First-principles data

With r²SCAN+U+rVV10, we obtain for Br4 Li1 Mn1 [P2/m, #10] a principal component of the electric field gradient at the lithium site of -0.02 ×10²¹ V/m², a principal component of the electric field gradient at the manganese site of 1.35 ×10²¹ V/m², a (Vxx − Vyy)/Vzz at the Mn site of 0.28, an abs(CQ) for Mn of 10.7 MHz and a highest-frequency Mn NQR line of 3.17 MHz.
Calculations on Mg2 Pd3 Sr1 [P6/mmm, #191] with r²SCAN yield a principal component of the electric field gradient at the strontium site of 1.40 ×10²¹ V/m², a (Vxx − Vyy)/Vzz at the Sr site of 0.00, an abs(CQ) for Sr of 10.3 MHz, a highest-frequency Sr NQR line of 1.72 MHz, a principal component of the electric field gradient at the magnesium site of -2.06 ×10²¹ V/m² and a (Vxx − Vyy)/Vzz at the Mg site of 0.00.
Calculations on Na1 Rb2 Te4 U1 [P2/m, #10] with r²SCAN+rVV10 yield a principal component of the electric field gradient at the sodium site of 0.176 ×10²¹ V/m², a (Vxx − Vyy)/Vzz at the Na site of 0.56, an abs(CQ) for Na of 0.441 MHz and a highest-frequency Na NQR line of 0.232 MHz.
With r²SCAN+rVV10, we obtain for Ag2 Cs2 Po4 Zr1 [C222, #21] a principal component of the electric field gradient at the cesium site of -3.25 ×10²¹ V/m², a (Vxx − Vyy)/Vzz at the Cs site of 0.33, an abs(CQ) for Cs of 0.270 MHz, a highest-frequency Cs NQR line of 0.057 MHz, a principal component of the electric field gradient at the zirconium site of -0.39 ×10²¹ V/m² and a (Vxx − Vyy)/Vzz at the Zr site of 0.18.
Calculations on Ag5 Eu1 Mg1 [I-4m2, #119] with r²SCAN yield a principal component of the electric field gradient at the europium site of -1.88 ×10²¹ V/m², a (Vxx − Vyy)/Vzz at the Eu site of 0.00, an abs(CQ) for Eu of 41.1 MHz, a highest-frequency Eu NQR line of 12.3 MHz, a principal component of the electric field gradient at the magnesium site of -0.36 ×10²¹ V/m² and a (Vxx − Vyy)/Vzz at the Mg site of 0.00.
With r²SCAN+rVV10, we obtain for Ag3BO3 [P63/mmc] a principal component of the electric field gradient at the silver site of -15.6 ×10²¹ V/m², a (Vxx − Vyy)/Vzz at the Ag site of 0.88, a principal component of the electric field gradient at the boron site of 2.58 ×10²¹ V/m², a (Vxx − Vyy)/Vzz at the B site of 0.00, an abs(CQ) for B of 2.53 MHz and a highest-frequency B NQR line of 1.26 MHz.
Calculations on C15H14N2O3 [C2/c, #15] with r²SCAN+rVV10 yield a principal component of the electric field gradient at the nitrogen site of -7.24 ×10²¹ V/m², a (Vxx − Vyy)/Vzz at the N site of 0.04, an abs(CQ) for N of 3.58 MHz and a highest-frequency N NQR line of 2.72 MHz.
Calculations on Nb1 Rh1 V2 [P42/mmc, #131] with r²SCAN yield a principal component of the electric field gradient at the niobium site of 13.9 ×10²¹ V/m², a (Vxx − Vyy)/Vzz at the Nb site of 0.00, an abs(CQ) for Nb of 108 MHz, a highest-frequency Nb NQR line of 18.0 MHz, a principal component of the electric field gradient at the vanadium site of -1.11 ×10²¹ V/m² and a (Vxx − Vyy)/Vzz at the V site of 0.34.
With r²SCAN+rVV10, we obtain for Cs1 La1 Mn1 Te3 [Cmcm, #63] a principal component of the electric field gradient at the cesium site of 1.75 ×10²¹ V/m², a (Vxx − Vyy)/Vzz at the Cs site of 0.69, an abs(CQ) for Cs of 0.145 MHz, a highest-frequency Cs NQR line of 0.029 MHz, a principal component of the electric field gradient at the lanthanum site of 4.24 ×10²¹ V/m² and a (Vxx − Vyy)/Vzz at the La site of 0.10.
Calculations on Nb4 S8 V1 [P63/mmc, #194] with r²SCAN yield a principal component of the electric field gradient at the vanadium site of 2.28 ×10²¹ V/m², a (Vxx − Vyy)/Vzz at the V site of 0.01, an abs(CQ) for V of 2.86 MHz and a highest-frequency V NQR line of 0.613 MHz.
Calculations on C14 TiZn2 [P63/mmc] with r²SCAN yield a principal component of the electric field gradient at the titanium site of -0.14 ×10²¹ V/m², a (Vxx − Vyy)/Vzz at the Ti site of 0.00, an abs(CQ) for Ti of 0.846 MHz and a highest-frequency Ti NQR line of 0.181 MHz.
With r²SCAN, we obtain for F4 Ga1 Li1 [Cmmm, #65] a principal component of the electric field gradient at the lithium site of 0.077 ×10²¹ V/m², a (Vxx − Vyy)/Vzz at the Li site of 0.06, an abs(CQ) for Li of 0.075 MHz, a highest-frequency Li NQR line of 0.037 MHz, a principal component of the electric field gradient at the gallium site of -8.41 ×10²¹ V/m² and a (Vxx − Vyy)/Vzz at the Ga site of 0.62.
With r²SCAN, we obtain for Ac1 H1 Sn1 [Cmcm, #63] a principal component of the electric field gradient at the actinium site of 7.13 ×10²¹ V/m², a (Vxx − Vyy)/Vzz at the Ac site of 0.87, a principal component of the electric field gradient at the tin site of -16.7 ×10²¹ V/m², a (Vxx − Vyy)/Vzz at the Sn site of 0.44, a principal component of the electric field gradient at the hydrogen site of -0.12 ×10²¹ V/m² and a (Vxx − Vyy)/Vzz at the H site of 0.41.
With r²SCAN+rVV10, we obtain for Ag1 Te5 [Cmcm, #63] a principal component of the electric field gradient at the silver site of 1.96 ×10²¹ V/m² and a (Vxx − Vyy)/Vzz at the Ag site of 0.02.
Calculations on Co1 Ir1 Rh2 [I-4m2, #119] with r²SCAN yield a principal component of the electric field gradient at the cobalt site of 4.33 ×10²¹ V/m², a (Vxx − Vyy)/Vzz at the Co site of 0.00, an abs(CQ) for Co of 44.0 MHz and a highest-frequency Co NQR line of 9.42 MHz.
Calculations on F6 Mg1 Te1 [R-3, #148] with r²SCAN yield a principal component of the electric field gradient at the fluorine site of 10.6 ×10²¹ V/m² and a (Vxx − Vyy)/Vzz at the F site of 0.15.
With r²SCAN+rVV10, we obtain for CsKSiTe2S [P-1] a principal component of the electric field gradient at the cesium site of -6.05 ×10²¹ V/m², a (Vxx − Vyy)/Vzz at the Cs site of 0.59, an abs(CQ) for Cs of 0.502 MHz, a highest-frequency Cs NQR line of 0.104 MHz, a principal component of the electric field gradient at the potassium site of 0.66 ×10²¹ V/m² and a (Vxx − Vyy)/Vzz at the K site of 0.74.
Calculations on AgSO3F [C2/m] with r²SCAN+rVV10 yield a principal component of the electric field gradient at the fluorine site of 23.8 ×10²¹ V/m² and a (Vxx − Vyy)/Vzz at the F site of 0.04.
With r²SCAN, we obtain for Ca2MnNi4As3 [P-4m2] a principal component of the electric field gradient at the calcium site of -0.84 ×10²¹ V/m², a (Vxx − Vyy)/Vzz at the Ca site of 0.78, an abs(CQ) for Ca of 0.830 MHz, a highest-frequency Ca NQR line of 0.166 MHz, a principal component of the electric field gradient at the manganese site of 2.18 ×10²¹ V/m² and a (Vxx − Vyy)/Vzz at the Mn site of 0.00.
With r²SCAN+rVV10, we obtain for C20H26CdN4O12S2 [P-1, #2] a principal component of the electric field gradient at the cadmium site of -7.07 ×10²¹ V/m², a (Vxx − Vyy)/Vzz at the Cd site of 0.83, a principal component of the electric field gradient at the sulfur site of 0.50 ×10²¹ V/m², a (Vxx − Vyy)/Vzz at the S site of 0.35, an abs(CQ) for S of 0.836 MHz and a highest-frequency S NQR line of 0.426 MHz.
Calculations on Fe2 Pd3 Pt2 [C2/m, #12] with r²SCAN yield a principal component of the electric field gradient at the iron site of -1.83 ×10²¹ V/m² and a (Vxx − Vyy)/Vzz at the Fe site of 0.66.
Calculations on C1 Cr2 Pd2 [R-3m, #166] with r²SCAN yield a principal component of the electric field gradient at the chromium site of -1.64 ×10²¹ V/m², a (Vxx − Vyy)/Vzz at the Cr site of 0.82, an abs(CQ) for Cr of 5.96 MHz, a highest-frequency Cr NQR line of 3.30 MHz, a principal component of the electric field gradient at the palladium site of 6.79 ×10²¹ V/m² and a (Vxx − Vyy)/Vzz at the Pd site of 0.40.
With r²SCAN+rVV10, we obtain for AgTeCl5 [Cc] a principal component of the electric field gradient at the silver site of -7.30 ×10²¹ V/m², a (Vxx − Vyy)/Vzz at the Ag site of 0.49, a principal component of the electric field gradient at the tellurium site of -17.9 ×10²¹ V/m² and a (Vxx − Vyy)/Vzz at the Te site of 0.34.
With r²SCAN, we obtain for Li3Tl2 [R-3m] a principal component of the electric field gradient at the thallium site of -0.55 ×10²¹ V/m² and a (Vxx − Vyy)/Vzz at the Tl site of 0.00.